First-principles data

At the r2SCAN+rVV10 with independent particles and HSE06's gap level, K2Te2 [Pbam] shows a polarization anisotropy of the absorption onset of 1.17 eV, a high-frequency dielectric constant ε∞ in the independent-particle approximation of 6.57, a theoretical maximum solar cell efficiency for a film 500 nm thick of 12.7 % and an absorption coefficient at 589 nm of 0.11 per μm.
At the r2SCAN level, Sc2TaB6 [P6/mmm] shows a shear modulus of 239 GPa and a Young modulus of 533 GPa.
At the r2SCAN level, Y2WO6 [P2/c] shows a max. principal κL (300 K, BTE, r2SCAN) of 5.70 W m-1 K-1 and a lattice heat conductivity over linear thermal expansivity (λ_lat/α) at room temperature with the r2SCAN functional of 0.64 MW/m.
According to PBEsol, Nb2In7N [R-3m] has a ρ of 7.81 g/cm³, an energy relative to competing phases of 72 meV/atom and a DOS at the Fermi level of 0.48 per eV per atom.
According to MPB, on r2SCAN+rVV10 with the gap of HSE06, I-Cu2WSe4 has a smallest distance between the centers of two waveguides for 1550 nm light of 1251 nm.
At the r2SCAN level, MgMo2B2 [P4/mbm] shows a mean atomic volume of 11.3 Å³ per atom.
According to r2SCAN, Mn3InO6 [Ia-3] has a net spin moment of 0.00 μ_B/atom.
According to r2SCAN+U, SrCu10O6 [P2_1/c] (temperature: 300) has a phonon thermal conductivity κph in the direction where it is highest, from the Boltzmann equation with r2SCAN+U at room temperature of 1.26 W m-1 K-1, an average lattice thermal conductivity of the isotopically pure crystal at room temperature (BTE, r2SCAN+U) of 1.04 W m-1 K-1, a relative weight of four-phonon processes in the scattering of heat-conducting phonons at room temperature (r2SCAN+U Boltzmann transport) of 17.1 %, a r2SCAN+U BTE phonon MFP at 50% thermal conductivity accumulation at room temperature of 10.3 nm, a κL along a at room temperature (BTE, r2SCAN+U) of 1.26 W m-1 K-1 and a lattice thermal conductivity along the b axis at room temperature (BTE, r2SCAN+U) of 0.94 W m-1 K-1.
At the r2SCAN+DMFT at 600 K with a fixed double counting, paramagnetic, with an assumed rate for phonons level, BaFe2Sb2 [I4/mmm] (double counting: fixed, bands: r2scan, kelvin: 600) shows a DMFT resistivity at 600 K of 352 μΩ-cm and a S (DMFT, 600 K) of -22 uV/K.
According to HSEsol, CdAlSiAs3 [C2221] has a total (electronic + ionic) dielectric constant of 11.7.
According to a fit to the RPA's screening (on r2SCAN's bands), ScNbO4 [I41md] has a range-separation parameter of the model dielectric function of 1.43 Å⁻¹.
At the PBEsol level, the (01-13) surface of Sc3As2Te [P-3m1] shows a γ_surf of 0.79 J m⁻².
According to HSE06, CsLiGa2S2Br4 [P1] has a mean atomic volume of 31.3 Å³ per atom.
According to a fit to the RPA's screening (on r2SCAN's bands), ordered Mg0.75Zn0.25S [P-43m] has a range-separation parameter of the model dielectric function of 1.21 Å⁻¹.
According to the Bethe-Salpeter equation (on r2SCAN's bands), MgGaAlSiN4 [I-4] has a Bethe-Salpeter binding energy Eb of the first singlet exciton of 0.213 eV, an energy of the first bright exciton relative to the lowest singlet exciton of 203 meV, an E(first non-dark singlet) − E(S1) of 203 meV and a singlet–triplet energy gap ΔEST of 19.3 meV.
At the HSE06 level, PtSnS [R3] shows a computed energy gap of 0.53 eV.
At the Boltzmann equation in PET-MAD, on a structure that the potential relaxed and DFT didn't level, NaScSe2 [R-3m] (temperature: 300, grain: 20) shows a fractional contribution of the wave-like channel to κph at room temperature from the BTE using a machine-learning potential (MLP) of 3.00 %, a four-phonon scattering fraction for heat-carrying phonons at room temperature (BTE, MLIP) of 13.0 %, a phonon MFP at 50% of cumulative κL at room temperature from the Boltzmann transport equation with an MLIP of 14.4 nm, a lattice contribution to the a-axis thermal conductivity at room temperature (MLFF + BTE) of 6.49 W m-1 K-1, a lattice contribution to the thermal conductivity along b at room temperature (Boltzmann transport, ML interatomic potential) of 6.49 W m-1 K-1 and a phonon thermal conductivity along the c axis at room temperature from the BTE with an ML potential of 2.35 W m-1 K-1.
At the PBEsol level, TaAlC2 [R-3m] shows a mean atomic volume of 10.3 Å³ per atom.
At the PBEsol level, RuIr2ZnGa2Ge2 (010) [Pnn2] shows a γ_surf of 1.93 J m⁻².
At the HSE06 level, HgGa2SiAs4 [I-42m] shows a computed energy gap of 0.90 eV.
At the Boltzmann equation in the hybrid HSE06+D3 level, Al4O3(AsO4)2 [P-1] (temperature: 300) shows a direction-averaged lattice thermal conductivity κ_lat at room temperature from the HSE06 phonon BTE of 5.65 W m-1 K-1, a min. principal κL (300 K, BTE, HSE06) of 2.37 W m-1 K-1, a max/min LTC anisotropy at room temperature (DFT-HSE06 + BTE) of 3.33, an average phonon linewidth-to-frequency ratio at room temperature from the Boltzmann transport equation with HSE06 of 1.94 % and a proportion of lattice thermal conductivity due to interband phonon tunnelling at room temperature (Boltzmann transport, HSE06) of 7.44 %.
According to r2SCAN, Pb2MgWO6 [Pnma] (temperature: 300) has a c-axis κ_lat at room temperature from first-principles Boltzmann transport (r²SCAN) of 1.14 W m-1 K-1.
According to r2SCAN, β-TeO3 (02-21) has a γ_surf of 1.45 J m⁻².
According to r2SCAN+rVV10, Zr6PbTe (312) [Pm-3] has a γ_surf of 1.57 J m⁻².